Simulation summary

compound, symmetry, method, remark, result
UAg2Y2Se6, No. 2, r²SCAN+rVV10, -, formation enthalpy -1.4 eV/atom
Sc3C2, R-3m, r²SCAN+rVV10, elastically unstable, density 3.17 g/cm3